First-principles data

| Crystal | Symmetry | Theory | Excess enthalpy over a mechanical mixture of Cm Cd3Hg2Se2Te3 and Cm Zn3Hg2Se2Te3 [meV/atom] |
|---|---|---|---|
| monoclinic CdHg2Se2Te3Zn2 | #8 | HSE06 | 1.858 |